Relaxed structures from a DFT study of Ge on Si's site near the interface of amorphous SiO2 on amorphous InGaZnO4

They can include metastable forms and reference structures, such as a clean host or a free molecule. Learned potentials proposed many of the starting structures, and made any amorphous part.

A periodic cell (Ga20GeIn20O150Si34Zn20, charge +4), relaxed in r2SCAN:
245
Lattice="11 0 0 0 11 0 0 0 26.3236" pbc="T T T"
O 6.889 4.541 0.004
Si 9.312 10.102 0.115
O 7.627 9.972 0.171
O 4.723 10.258 0.152
O 6.738 1.893 0.467
O 1.565 7.457 0.518
O 9.739 0.553 0.599
O 4.658 3.747 0.612
Zn 0.458 5.784 0.572
Ga 6.282 0.151 0.735
Zn 8.83 2.166 0.665
O 2.167 2.495 0.737
O 2.053 10.379 0.823
In 5.406 5.802 0.912
O 9.544 5.998 1.013
O 10.004 9.025 1.149
O 6.605 7.502 1.188
Ga 0.957 8.75 1.85
In 8.607 7.575 1.866
Zn 3.028 3.865 1.96
In 1.889 0.999 2.186
O 1.079 4.729 2.192
O 9.054 3.231 2.251
O 6.076 10.791 2.514
Zn 4.628 9.385 2.62
O 4.323 5.422 2.688
O 2.775 8.464 2.826
Ga 10.721 3.625 2.888
O 0.023 7.503 3.072
O 6.026 2.862 3.202
O 0.75 10.241 3.16
O 0.462 2.018 3.349
O 3.52 10.939 3.314
O 3.158 2.547 3.458
Zn 7.867 2.493 3.54
Zn 3.707 6.998 3.735
O 8.189 8.561 3.669
Ga 5.569 4.537 3.789
Zn 0.856 5.924 3.844
O 7.036 5.655 3.943
Zn 7.417 10.291 3.864
In 5.035 1.216 3.991
Ga 2.28 9.83 4.136
O 8.563 0.827 4.287
O 5.186 8.236 4.274
O 10.403 4.543 4.528
In 10.672 0.606 4.667
In 10.004 8.193 4.753
O 2.436 6.169 4.943
Zn 6.872 7.428 4.883
Ga 2.583 2.222 5.182
O 6.18 10.887 5.287
O 1.771 0.575 5.426
In 8.44 4.955 5.378
O 4.794 4.599 5.461
O 7.335 3.161 5.603
O 2.697 9.022 5.712
O 8.601 6.991 5.839
O 10.571 9.851 5.78
O 4.288 1.891 5.934
Zn 5.024 9.317 5.962
O 0.192 7.035 6.117
O 10.135 1.866 6.348
O 1.902 3.564 6.312
Zn 10.902 3.682 6.337
Ga 3.188 4.996 6.288
In 7.933 1.238 6.387
Ga 1.921 7.516 6.462
Ga 5.662 3.516 6.735
O 6.25 7.951 6.93
O 9.466 4.798 7.301
In 2.046 10.499 7.254
O 3.039 6.416 7.437
Ga 10.033 6.645 7.533
O 6.175 1.843 7.638
Zn 10.047 9.833 7.634
O 4.303 10.149 7.569
O 8.176 10.537 7.551
Ga 4.551 0.974 7.667
O 6.606 4.912 7.689
O 4.039 3.924 7.906
Ga 7.532 8.845 7.914
O 1.576 8.655 8.188
O 2.789 1.258 8.265
Zn 10.391 1.68 8.345
Zn 5.66 6.598 8.342
O 9.233 8.138 8.305
Ga 2.425 3.056 8.431
O 0.332 0.009 8.487
O 8.537 2.236 8.496
Ga 7.988 4.044 8.609
O 0.583 3.254 8.76
O 0.381 6.164 8.791
Ga 6.869 1.444 9.429
In 2.295 6.976 9.379
O 4.376 7.622 9.469
O 6.865 9.058 9.634
O 5.092 0.687 9.709
Ga 10.784 4.679 9.661
Zn 4.885 4.137 9.82
In 4.789 9.595 9.775
O 8.95 4.923 9.944
Zn 0.925 9.625 9.937
O 6.661 3.268 9.961
O 3.175 3.067 10.239
O 6.236 6.036 10.431
O 3.439 5.597 10.573
O 2.833 10.108 10.7
O 10.333 10.318 10.814
O 7.73 0.685 10.91
In 3.129 1.124 10.87
In 8.404 9.526 10.933
O 1.357 8.031 11.069
Ga 7.904 5.864 11.208
O 0.522 4.977 11.335
Ga 4.757 6.731 11.322
O 9.804 2.541 11.411
Zn 2.366 4.276 11.505
O 8.913 7.343 11.666
Ga 10.585 0.895 11.784
In 7.777 2.704 11.82
O 1.276 1.608 11.901
O 4.758 8.514 12.018
O 5.743 2.531 12.4
In 0.154 6.913 12.362
Zn 10.604 3.851 12.633
O 7.618 4.672 12.594
In 2.684 8.966 12.71
O 7.574 9.47 12.879
O 3.606 1.067 12.968
O 4.542 5.717 13.055
O 9.882 0.046 13.335
O 2.416 4.172 13.434
O 2.177 6.881 13.365
Si 5.075 1.502 13.505
Ga 5.719 9.176 13.543
O 10.238 5.506 13.64
Zn 8.499 7.879 13.607
O 5.93 0.127 13.662
Zn 7.901 0.217 13.692
O 10.39 8.407 13.664
O 1.333 10.218 13.702
In 1.902 2.009 13.918
In 5.939 4.262 13.86
Si 3.088 5.623 13.886
O 8.197 2.096 13.993
O 10.838 2.659 14.12
Si 10.809 9.907 14.117
O 6.596 7.694 14.347
O 4.042 9.209 14.489
O 4.992 2.564 14.711
Si 9.444 2.548 14.973
Si 9.746 5.463 15.19
O 8.619 6.658 15.361
O 9.066 4.033 15.498
O 6.352 5.261 15.536
O 3.423 5.63 15.463
Si 6.963 6.712 15.616
O 10.347 10.057 15.666
O 2.193 2.022 15.89
O 10.996 5.715 16.147
Si 4.014 9.661 16.078
O 9.69 1.55 16.202
O 5.367 10.523 16.255
O 7.882 10.733 16.436
O 2.711 10.516 16.474
Si 9.479 0.006 16.648
O 4.408 3.733 17.043
Si 3.563 5.098 17.002
O 6.589 7.408 17.01
Si 2.464 1.005 17.104
O 4.145 8.419 17.082
Si 6.495 0.146 17.216
O 6.286 1.751 17.277
O 2.058 4.911 17.573
Si 0.56 5.522 17.646
Si 4.98 2.505 17.903
Si 5.208 7.49 17.878
O 3.776 1.415 17.969
O 4.425 6.085 17.963
O 1.207 1.026 18.106
O 9.916 10.777 18.17
O 0.603 7.004 18.29
O 10.564 4.573 18.503
O 6.442 10.546 18.715
Si 10.9 0.763 19.014
O 10.036 2.104 19.269
O 5.706 8.088 19.3
O 5.456 3.006 19.37
O 2.613 8.051 19.672
Si 10.308 3.607 19.779
Si 1.127 7.4 19.755
Si 5.838 9.611 19.888
O 3.043 4.148 20.261
O 4.314 9.973 20.314
O 0.361 0.108 20.402
O 0.151 8.483 20.452
Ge 4.705 3.89 20.643
O 0.621 3.523 20.707
O 9.084 4.141 20.724
O 1.2 6.067 20.66
O 5.349 5.488 20.874
Si 3.326 8.837 20.905
Si 1.735 4.609 21.08
Si 0.616 9.793 21.296
O 6.692 9.758 21.25
O 2.168 9.61 21.725
O 4.076 7.724 21.83
O 4.832 3.006 22.131
Si 5.046 6.466 22.128
Si 8.783 3.979 22.303
O 7.459 3.096 22.542
O 6.5 7.028 22.524
O 1.992 4.658 22.669
O 10.794 9.932 22.659
O 6.044 0.843 22.835
Si 6.715 10.379 22.764
O 8.953 8.062 22.907
Si 6.054 2.435 23.017
O 10.099 3.383 23.037
O 8.546 5.418 23.101
O 8.29 10.617 23.101
Si 7.894 6.916 23.281
O 4.409 5.576 23.36
Si 9.444 9.538 23.4
Si 2.961 5.026 23.888
O 6.042 9.418 23.866
O 5.769 2.828 24.57
Si 10.575 3.393 24.582
O 2.354 6.296 24.725
O 0.759 2.328 24.822
O 2.999 3.674 24.808
O 7.627 6.97 24.9
O 9.753 9.572 24.984
O 2.836 9.056 25.081
O 3 0.888 25.171
O 10.888 4.901 25.175
Si 2.268 2.349 25.434
O 9.17 3.129 25.401
In 8.709 5.252 25.615
In 6.166 8.446 25.634
Si 2.755 7.536 25.687
Si 3.134 10.434 25.916
Si 5.956 3.196 26.122
O 4.313 7.254 26.165

A periodic cell (Ga20GeIn20O150Si34Zn20, charge -1, net moment 1 μB), relaxed in r2SCAN:
245
Lattice="11 0 0 0 11 0 0 0 26.3236" pbc="T T T"
O 4.775 10.33 0.025
Si 9.332 10.091 0.117
O 7.641 9.995 0.172
O 9.794 0.56 0.446
O 6.747 1.908 0.437
O 1.554 7.491 0.498
Zn 8.861 2.151 0.638
O 4.644 3.748 0.588
Zn 0.47 5.79 0.588
Ga 6.292 0.171 0.742
O 2.15 2.53 0.715
O 2.129 10.465 0.799
In 5.401 5.819 0.951
O 9.573 6.023 1.019
O 6.663 7.48 1.155
O 10.004 9.034 1.175
In 8.649 7.562 1.945
Ga 0.915 8.715 1.919
Zn 2.995 3.896 1.988
In 1.9 1.021 2.195
O 9.04 3.26 2.193
O 1.07 4.749 2.199
O 6.061 10.784 2.496
O 4.293 5.414 2.688
Zn 4.627 9.378 2.715
O 2.697 8.461 2.832
Ga 10.69 3.632 2.871
O 10.947 7.484 3.099
O 0.735 10.259 3.131
O 6.002 2.86 3.168
O 0.44 2.026 3.315
O 3.517 10.934 3.325
O 3.136 2.543 3.44
Zn 7.86 2.505 3.493
O 8.163 8.554 3.708
Ga 5.56 4.529 3.794
Zn 3.66 7.003 3.752
O 7.023 5.649 3.918
Zn 0.8 5.92 3.92
Zn 7.407 10.297 3.879
In 5.039 1.216 4.011
O 8.559 0.836 4.235
Ga 2.245 9.856 4.153
O 5.132 8.224 4.263
O 10.371 4.54 4.513
In 10.642 0.62 4.658
In 9.962 8.192 4.82
O 2.419 6.148 4.946
Zn 6.83 7.412 4.896
Ga 2.56 2.226 5.174
O 6.162 10.898 5.29
O 1.755 0.574 5.39
In 8.406 4.949 5.388
O 4.772 4.596 5.458
O 7.29 3.157 5.586
O 2.653 9.02 5.708
O 10.604 9.854 5.788
O 4.26 1.903 5.92
O 8.601 6.966 5.894
Zn 5.026 9.321 5.969
O 0.199 7.004 6.12
O 10.111 1.867 6.317
O 1.871 3.569 6.287
Zn 10.871 3.661 6.337
Ga 3.162 4.991 6.292
In 7.921 1.236 6.362
Ga 1.903 7.535 6.519
Ga 5.641 3.51 6.738
O 6.207 7.938 6.937
In 1.985 10.497 7.249
O 9.451 4.77 7.31
O 3.033 6.401 7.451
Ga 9.998 6.63 7.517
O 8.165 10.5 7.484
O 6.137 1.829 7.621
O 4.243 10.148 7.575
Ga 4.508 0.969 7.66
O 6.593 4.911 7.671
Zn 10.034 9.835 7.655
O 4.01 3.912 7.909
Ga 7.516 8.818 7.883
O 2.748 1.267 8.214
O 1.581 8.623 8.185
Zn 10.366 1.666 8.344
Zn 5.642 6.597 8.345
O 9.216 8.129 8.317
O 0.32 0.001 8.479
O 8.493 2.215 8.465
Ga 2.398 3.043 8.452
Ga 7.969 4.026 8.601
O 0.562 3.25 8.76
O 0.357 6.161 8.794
Ga 6.831 1.455 9.412
In 2.283 6.958 9.404
O 4.354 7.619 9.495
O 6.832 9.072 9.595
O 5.04 0.708 9.695
Ga 10.774 4.673 9.665
In 4.755 9.606 9.721
Zn 4.848 4.113 9.834
O 6.628 3.289 9.934
O 8.94 4.886 9.947
Zn 0.932 9.641 9.973
O 3.138 3.04 10.252
O 6.27 6.078 10.438
O 3.468 5.562 10.593
O 2.844 10.109 10.736
O 7.679 0.686 10.869
In 8.367 9.605 10.871
O 10.319 10.306 10.863
In 3.149 1.119 10.95
O 1.382 7.998 11.098
Ga 7.918 5.838 11.222
O 0.53 4.966 11.334
Ga 4.772 6.73 11.313
O 9.771 2.511 11.424
Zn 2.36 4.264 11.532
O 8.963 7.289 11.664
Ga 10.576 0.885 11.807
In 7.739 2.672 11.795
O 1.273 1.59 11.954
O 4.756 8.492 12.043
In 0.132 6.9 12.347
O 5.718 2.502 12.365
Zn 10.571 3.827 12.617
O 7.61 4.644 12.6
In 2.69 8.925 12.707
O 7.564 9.467 12.802
O 3.604 1.095 13.043
O 4.563 5.714 13.086
O 9.928 0.057 13.406
O 2.178 6.859 13.405
Si 5.101 1.527 13.539
O 2.448 4.161 13.468
Zn 8.504 7.898 13.539
Ga 5.753 9.192 13.515
Zn 7.909 0.216 13.631
O 10.228 5.492 13.649
O 5.928 0.126 13.674
O 10.397 8.388 13.698
O 1.371 10.158 13.753
In 5.946 4.212 13.888
Si 3.11 5.617 13.899
In 1.899 2.017 13.969
O 8.21 2.098 14.002
Si 10.835 9.885 14.134
O 10.855 2.681 14.153
O 6.644 7.75 14.395
O 4.072 9.192 14.502
O 5.066 2.529 14.784
Si 9.455 2.538 14.969
Si 9.745 5.446 15.189
O 8.643 6.638 15.421
O 9.083 4.017 15.542
O 6.346 5.289 15.537
O 3.423 5.636 15.492
Si 6.99 6.722 15.617
O 10.392 10.027 15.705
O 2.112 2.006 15.952
O 0.023 5.694 16.134
Si 4.044 9.656 16.067
O 9.697 1.537 16.215
O 5.391 10.523 16.281
O 2.741 10.501 16.489
O 7.913 10.703 16.486
Si 9.509 10.992 16.648
Si 3.587 5.109 17.017
O 6.631 7.403 17.038
Si 2.479 0.991 17.114
O 4.388 3.73 17.085
O 4.177 8.421 17.092
Si 6.522 0.146 17.223
O 6.328 1.75 17.302
O 2.082 4.957 17.622
Si 0.572 5.528 17.628
Si 4.992 2.487 17.884
Si 5.243 7.491 17.872
O 3.811 1.385 17.973
O 4.455 6.091 17.984
O 1.288 0.939 18.209
O 9.947 10.762 18.181
O 0.567 7.018 18.276
O 10.584 4.576 18.499
O 6.46 10.554 18.733
Si 10.934 0.73 19.031
O 10.085 2.09 19.252
O 5.721 8.091 19.312
O 5.479 2.979 19.366
O 2.6 8.083 19.629
Si 1.127 7.409 19.726
Si 10.331 3.592 19.757
Si 5.857 9.614 19.893
O 3.057 4.112 20.274
O 4.328 9.975 20.316
O 0.289 0.09 20.465
O 0.151 8.466 20.463
Ge 4.725 3.856 20.633
O 1.237 6.069 20.614
O 0.633 3.535 20.704
O 9.087 4.103 20.684
O 5.356 5.461 20.857
Si 3.329 8.836 20.873
Si 1.753 4.615 21.068
O 6.711 9.77 21.249
Si 0.608 9.771 21.322
O 2.177 9.605 21.703
O 4.06 7.696 21.777
O 4.853 2.969 22.118
Si 5.048 6.454 22.098
Si 8.791 3.973 22.271
O 7.474 3.074 22.509
O 6.498 7.027 22.472
O 1.99 4.71 22.653
O 10.837 9.854 22.716
Si 6.758 10.361 22.779
O 6.083 0.828 22.865
O 8.939 8.049 22.855
Si 6.077 2.423 23.024
O 10.114 3.408 23.008
O 8.537 5.426 22.99
O 8.341 10.61 23.077
Si 7.885 6.9 23.246
O 4.412 5.575 23.329
Si 9.45 9.494 23.417
Si 2.952 5.077 23.886
O 6.106 9.373 23.85
O 5.782 2.857 24.555
Si 10.562 3.442 24.574
O 2.377 6.377 24.681
O 0.753 2.372 24.789
O 2.98 3.726 24.791
O 7.628 6.934 24.854
O 9.717 9.453 24.997
O 3.002 0.948 25.107
O 2.845 9.107 25.067
O 10.903 4.938 25.153
Si 2.254 2.391 25.424
O 9.145 3.164 25.351
In 8.713 5.263 25.678
Si 2.76 7.593 25.695
In 6.202 8.466 25.659
Si 3.171 10.501 25.885
Si 5.954 3.213 26.125
O 4.311 7.288 26.177
O 6.87 4.564 26.316

A periodic cell (Ga20GeIn20O150Si34Zn20), relaxed in r2SCAN:
245
Lattice="11 0 0 0 11 0 0 0 26.3236" pbc="T T T"
O 6.884 4.558 0.01
Si 9.336 10.098 0.12
O 4.769 10.309 0.056
O 7.645 9.983 0.188
O 6.741 1.903 0.449
O 9.785 0.564 0.482
O 1.563 7.481 0.511
Zn 8.855 2.159 0.64
O 4.652 3.757 0.594
Zn 0.462 5.789 0.589
Ga 6.295 0.163 0.744
O 2.165 2.522 0.724
O 2.119 10.444 0.81
In 5.41 5.812 0.941
O 9.56 6.028 1.009
O 6.652 7.484 1.162
O 10.018 9.036 1.171
In 8.646 7.58 1.911
Ga 0.933 8.723 1.906
Zn 3.003 3.89 1.985
In 1.9 1.016 2.195
O 9.044 3.255 2.207
O 1.069 4.743 2.201
O 6.064 10.78 2.503
O 4.31 5.418 2.688
Zn 4.627 9.382 2.714
O 2.722 8.464 2.834
Ga 10.694 3.627 2.877
O 10.969 7.485 3.091
O 0.742 10.255 3.136
O 6.004 2.85 3.174
O 0.45 2.024 3.325
O 3.518 10.939 3.328
O 3.141 2.546 3.445
Zn 7.863 2.499 3.498
O 8.172 8.554 3.683
Ga 5.562 4.519 3.794
Zn 3.671 7.002 3.758
O 7.024 5.636 3.92
Zn 0.808 5.917 3.915
Zn 7.413 10.293 3.878
In 5.042 1.21 4.015
O 8.561 0.833 4.242
Ga 2.252 9.855 4.156
O 5.145 8.224 4.268
O 10.372 4.539 4.516
In 10.648 0.619 4.661
In 9.969 8.186 4.798
O 2.427 6.141 4.94
Zn 6.841 7.41 4.885
Ga 2.564 2.219 5.176
O 6.168 10.892 5.289
O 1.758 0.567 5.395
In 8.407 4.946 5.389
O 4.775 4.59 5.457
O 7.298 3.155 5.58
O 2.657 9.014 5.707
O 10.584 9.849 5.771
O 4.265 1.897 5.92
O 8.602 6.965 5.862
Zn 5.039 9.316 5.978
O 0.201 7.004 6.105
O 10.118 1.868 6.315
O 1.875 3.567 6.28
Zn 10.878 3.662 6.344
Ga 3.166 4.988 6.292
In 7.933 1.242 6.368
Ga 1.903 7.532 6.518
Ga 5.643 3.511 6.74
O 6.222 7.941 6.947
O 9.455 4.777 7.296
In 2.001 10.492 7.255
O 3.029 6.397 7.448
Ga 10.011 6.628 7.509
O 8.174 10.504 7.48
O 6.143 1.832 7.615
Zn 10.044 9.829 7.647
O 4.249 10.147 7.574
Ga 4.514 0.968 7.666
O 6.603 4.914 7.659
O 4.013 3.91 7.904
Ga 7.523 8.828 7.894
O 2.751 1.27 8.204
O 1.574 8.621 8.175
Zn 10.369 1.663 8.348
O 9.223 8.124 8.291
Ga 2.401 3.042 8.448
Zn 5.666 6.605 8.365
O 0.325 0 8.467
O 8.498 2.223 8.456
Ga 7.968 4.03 8.605
O 0.563 3.256 8.746
O 0.368 6.156 8.779
Ga 6.83 1.464 9.411
In 2.287 6.966 9.402
O 4.356 7.627 9.489
O 6.845 9.08 9.605
O 5.04 0.711 9.685
Ga 10.777 4.677 9.663
In 4.764 9.608 9.742
Zn 4.846 4.109 9.843
O 6.629 3.297 9.926
O 8.943 4.908 9.93
Zn 0.926 9.649 9.98
O 3.133 3.042 10.245
O 6.271 6.089 10.425
O 3.473 5.563 10.58
O 2.842 10.117 10.726
O 7.675 0.692 10.856
In 8.363 9.621 10.906
O 10.311 10.327 10.85
In 3.139 1.125 10.955
O 1.382 8.005 11.088
Ga 7.919 5.845 11.218
O 0.531 4.975 11.327
Ga 4.772 6.732 11.316
O 9.766 2.524 11.412
Zn 2.361 4.271 11.529
O 8.955 7.302 11.66
Ga 10.568 0.899 11.813
In 7.735 2.661 11.81
O 1.267 1.603 11.947
O 4.759 8.504 12.029
O 5.708 2.506 12.349
In 0.135 6.91 12.349
Zn 10.564 3.84 12.613
O 7.605 4.645 12.586
In 2.692 8.933 12.714
O 7.57 9.477 12.831
O 3.597 1.1 13.036
O 4.563 5.721 13.072
O 9.918 0.062 13.4
O 2.182 6.866 13.392
Si 5.095 1.534 13.529
O 2.447 4.169 13.458
Ga 5.749 9.196 13.521
O 10.227 5.504 13.644
Zn 8.503 7.893 13.551
O 5.92 0.133 13.664
Zn 7.902 0.21 13.713
O 10.399 8.398 13.688
O 1.365 10.172 13.734
In 5.947 4.218 13.889
Si 3.112 5.623 13.894
In 1.895 2.027 13.97
O 8.205 2.107 14.002
O 10.849 2.686 14.139
Si 10.833 9.895 14.129
O 6.623 7.739 14.38
O 4.065 9.197 14.495
O 5.062 2.537 14.771
Si 9.454 2.551 14.968
Si 9.744 5.461 15.187
O 8.635 6.653 15.402
O 9.082 4.031 15.533
O 6.349 5.287 15.537
O 3.428 5.639 15.482
Si 6.98 6.726 15.612
O 10.391 10.039 15.699
O 2.106 2.018 15.949
O 0.015 5.712 16.136
Si 4.036 9.662 16.065
O 9.7 1.549 16.208
O 5.389 10.521 16.269
O 2.735 10.512 16.476
O 7.908 10.722 16.453
Si 9.507 0.004 16.643
Si 3.584 5.111 17.013
O 6.621 7.413 17.028
Si 2.47 0.998 17.112
O 4.387 3.733 17.079
O 4.167 8.427 17.087
Si 6.519 0.148 17.213
O 6.318 1.752 17.295
O 2.077 4.957 17.608
Si 0.569 5.535 17.631
Si 4.986 2.49 17.884
Si 5.235 7.497 17.869
O 3.802 1.39 17.97
O 4.45 6.096 17.977
O 1.273 0.943 18.199
O 9.929 10.774 18.177
O 0.575 7.021 18.282
O 10.581 4.583 18.501
O 6.469 10.549 18.72
Si 10.922 0.738 19.03
O 10.075 2.099 19.257
O 5.717 8.094 19.308
O 5.476 2.981 19.364
O 2.606 8.085 19.636
Si 1.134 7.41 19.732
Si 10.327 3.601 19.761
Si 5.859 9.618 19.887
O 3.054 4.103 20.275
O 4.331 9.984 20.311
O 0.281 0.093 20.46
O 0.157 8.466 20.469
Ge 4.724 3.86 20.631
O 1.247 6.072 20.623
O 0.629 3.538 20.708
O 9.091 4.12 20.698
O 5.344 5.469 20.855
Si 3.333 8.848 20.875
Si 1.754 4.613 21.07
O 6.708 9.773 21.248
Si 0.61 9.777 21.32
O 2.179 9.62 21.702
O 4.067 7.712 21.787
O 4.862 2.982 22.122
Si 5.046 6.461 22.098
Si 8.799 3.975 22.283
O 7.484 3.074 22.522
O 6.502 7.021 22.475
O 1.993 4.701 22.659
O 10.837 9.86 22.714
Si 6.754 10.364 22.776
O 6.08 0.832 22.872
O 8.943 8.047 22.874
Si 6.082 2.427 23.025
O 10.123 3.409 23.018
O 8.54 5.42 23.034
O 8.336 10.609 23.081
O 4.412 5.582 23.336
Si 7.883 6.903 23.255
Si 9.453 9.502 23.416
Si 2.958 5.064 23.886
O 6.098 9.38 23.856
O 5.789 2.86 24.561
Si 10.568 3.433 24.582
O 2.379 6.354 24.702
O 0.755 2.361 24.808
O 2.989 3.711 24.794
O 7.616 6.941 24.865
O 9.723 9.475 24.999
O 3.006 0.933 25.127
O 2.848 9.091 25.077
O 10.906 4.929 25.169
Si 2.261 2.381 25.429
O 9.146 3.159 25.357
In 8.715 5.261 25.653
Si 2.764 7.576 25.7
In 6.198 8.464 25.652
Si 3.168 10.483 25.896
Si 5.959 3.212 26.127
O 4.317 7.281 26.184

A periodic cell (Ga20GeIn20O150Si34Zn20, charge +3, net moment 1 μB), relaxed in r2SCAN:
245
Lattice="11 0 0 0 11 0 0 0 26.3236" pbc="T T T"
O 6.891 4.536 0.007
Si 9.331 10.101 0.096
O 7.642 9.969 0.164
O 4.7 10.255 0.219
O 6.733 1.886 0.452
O 1.575 7.442 0.532
O 9.753 0.551 0.591
O 4.66 3.745 0.618
Zn 0.469 5.771 0.572
Ga 6.29 0.141 0.735
Zn 8.829 2.156 0.657
O 2.153 2.486 0.746
O 2.026 10.373 0.829
In 5.424 5.797 0.93
O 9.56 5.981 1.036
O 10.025 9.02 1.127
O 6.644 7.487 1.182
In 8.647 7.578 1.878
Ga 0.957 8.754 1.853
Zn 3.034 3.862 1.958
In 1.873 0.995 2.198
O 9.068 3.213 2.248
O 1.086 4.724 2.202
O 6.086 10.805 2.518
Zn 4.609 9.407 2.591
O 4.327 5.426 2.695
O 2.751 8.469 2.829
Ga 10.724 3.622 2.898
O 0.002 7.509 3.079
O 6.037 2.863 3.209
O 0.742 10.253 3.169
O 3.51 10.944 3.313
O 0.482 2.032 3.395
Zn 7.874 2.477 3.53
O 3.177 2.554 3.46
Zn 3.705 7.011 3.731
O 8.201 8.562 3.674
Ga 5.569 4.534 3.795
Zn 0.852 5.932 3.84
O 7.037 5.652 3.938
Zn 7.405 10.286 3.881
In 5.033 1.217 3.985
Ga 2.272 9.832 4.144
O 8.562 0.822 4.297
O 5.179 8.258 4.252
O 10.394 4.551 4.53
In 10.666 0.602 4.69
In 9.996 8.186 4.779
O 2.433 6.176 4.94
Zn 6.863 7.43 4.856
Ga 2.58 2.228 5.172
O 6.156 10.892 5.296
O 1.784 0.579 5.436
In 8.433 4.963 5.379
O 4.796 4.615 5.466
O 7.321 3.169 5.63
O 2.718 9.017 5.714
O 10.661 9.824 5.786
O 4.293 1.909 5.937
O 8.591 6.996 5.868
Zn 5.008 9.319 5.958
O 0.188 7.014 6.136
O 1.894 3.565 6.306
Zn 10.891 3.682 6.339
Ga 3.18 5.001 6.281
In 7.917 1.248 6.4
O 10.118 1.872 6.354
Ga 1.912 7.52 6.467
Ga 5.655 3.517 6.738
O 6.228 7.954 6.92
O 9.44 4.783 7.306
In 2.055 10.495 7.251
O 3.023 6.41 7.441
O 8.236 10.491 7.431
Ga 10.025 6.627 7.553
Zn 10.085 9.8 7.632
O 4.304 10.166 7.582
Ga 4.555 0.988 7.655
O 6.171 1.853 7.687
O 6.579 4.902 7.725
O 4.019 3.917 7.892
Ga 7.537 8.848 7.857
O 1.564 8.651 8.182
O 2.798 1.258 8.281
Zn 10.369 1.679 8.339
O 9.221 8.127 8.334
Ga 2.402 3.057 8.415
Zn 5.671 6.63 8.355
O 0.343 0.023 8.47
O 8.507 2.214 8.554
Ga 7.984 4.038 8.609
O 0.565 3.247 8.744
O 0.366 6.14 8.812
In 2.287 6.959 9.382
Ga 6.853 1.477 9.53
O 4.352 7.662 9.464
O 6.869 9.16 9.565
Ga 10.79 4.646 9.709
O 5.095 0.708 9.771
Zn 4.853 4.146 9.774
In 4.791 9.621 9.78
O 8.947 4.915 9.948
Zn 0.941 9.621 9.934
O 6.627 3.31 10.02
O 3.139 3.076 10.226
O 6.297 6.185 10.393
O 3.517 5.585 10.539
O 2.822 10.111 10.704
O 10.294 10.325 10.707
In 3.091 1.132 10.821
In 8.427 9.438 10.873
O 7.755 0.768 11.047
O 1.375 8.032 11.072
Ga 7.935 5.93 11.169
O 0.598 4.996 11.326
Ga 4.777 6.782 11.284
O 9.873 2.646 11.389
Zn 2.463 4.295 11.548
Ga 10.502 0.926 11.648
O 8.984 7.365 11.633
In 7.856 2.856 11.826
O 1.239 1.495 11.864
O 4.764 8.551 12.015
In 0.179 6.897 12.358
O 5.744 2.626 12.497
O 7.587 4.797 12.583
Zn 10.879 3.814 12.71
In 2.694 8.986 12.71
O 7.545 9.434 12.778
O 3.608 1.073 12.924
O 4.528 5.815 13.047
O 9.889 0.049 13.228
Zn 7.88 0.284 13.323
O 2.376 4.284 13.438
O 2.169 6.98 13.415
Si 5.06 1.482 13.48
Ga 5.733 9.188 13.548
O 5.927 0.138 13.635
O 10.273 5.49 13.628
Zn 8.512 7.904 13.595
O 10.417 8.426 13.626
In 5.936 4.418 13.839
O 1.323 10.28 13.77
In 1.738 1.512 13.933
O 8.216 2.114 13.899
Si 3.068 5.693 13.895
Si 10.759 9.932 14.08
O 10.872 2.573 14.167
O 6.626 7.766 14.42
O 4.032 9.244 14.486
O 5.071 2.613 14.663
Si 9.425 2.524 14.936
Si 9.763 5.448 15.167
O 8.652 6.659 15.346
O 9.065 4.021 15.444
O 3.461 5.679 15.463
O 6.369 5.304 15.556
O 10.261 10.081 15.609
Si 7.006 6.747 15.654
O 2.407 1.895 15.764
O 0.002 5.673 16.147
Si 4.016 9.63 16.097
O 9.57 1.539 16.191
O 5.334 10.544 16.269
O 2.701 10.433 16.569
O 7.843 10.659 16.572
Si 9.421 10.994 16.654
O 4.394 3.697 16.974
Si 3.593 5.095 16.984
O 4.203 8.355 17.044
Si 2.505 0.982 17.084
O 6.663 7.391 17.081
Si 6.452 0.137 17.267
O 6.272 1.749 17.285
O 2.087 4.911 17.556
Si 0.575 5.481 17.642
Si 4.962 2.507 17.898
Si 5.248 7.456 17.897
O 1.188 1.123 17.994
O 3.775 1.405 18.005
O 4.479 6.04 17.97
O 9.977 10.755 18.136
O 0.576 6.958 18.3
O 10.605 4.505 18.498
O 6.33 10.571 18.775
Si 10.957 0.754 18.964
O 10.053 2.052 19.3
O 5.435 3.06 19.345
O 5.678 8.081 19.329
O 2.57 7.987 19.708
Si 10.337 3.558 19.786
Si 1.07 7.367 19.773
Si 5.769 9.601 19.936
O 0.499 0.068 20.308
O 3.049 4.246 20.278
O 0.094 8.47 20.438
O 4.239 9.928 20.363
Ge 4.703 3.919 20.641
O 0.651 3.483 20.719
O 9.106 4.109 20.715
O 1.1 6.046 20.702
O 5.408 5.484 20.913
Si 3.274 8.772 20.947
Si 1.717 4.614 21.103
O 6.625 9.744 21.296
Si 0.591 9.78 21.266
O 2.106 9.508 21.784
O 4.051 7.671 21.86
O 4.82 3.004 22.112
Si 5.058 6.448 22.164
Si 8.783 3.967 22.291
O 7.45 3.092 22.532
O 6.492 7.046 22.582
O 10.706 10.016 22.575
O 1.985 4.656 22.691
O 6.003 0.85 22.847
Si 6.648 10.37 22.808
O 8.955 8.071 22.898
Si 6.039 2.441 23.009
O 10.094 3.374 23.037
O 8.552 5.418 23.063
O 8.219 10.605 23.153
Si 7.915 6.911 23.28
O 4.421 5.54 23.383
Si 9.416 9.563 23.384
Si 2.964 5.01 23.906
O 5.951 9.443 23.921
O 5.76 2.849 24.562
Si 10.568 3.386 24.585
O 2.372 6.284 24.745
O 0.748 2.314 24.828
O 2.991 3.654 24.819
O 7.678 6.963 24.904
O 9.781 9.588 24.96
O 2.841 9.045 25.103
O 2.994 0.874 25.186
O 10.892 4.891 25.178
Si 2.256 2.333 25.443
O 9.158 3.123 25.394
In 8.722 5.242 25.64
In 6.195 8.425 25.636
Si 2.768 7.524 25.707
Si 3.128 10.423 25.94
Si 5.952 3.196 26.118
O 4.327 7.249 26.188
